{"compound": "amorphous InGaZnO₄ generated with a cooling rate of 3 K/ps", "system": "Ga atom (bonded to 4 O at 1.82 to 1.90 Å), defect-free, quenched sample 2", "method": "r2SCAN with semicore states", "remark": "such values missed their lab check; a learned potential made the glass; the sign means little, as η is near 1", "quadrupole coupling C_Q of ⁷¹Ga [MHz]": -19.1}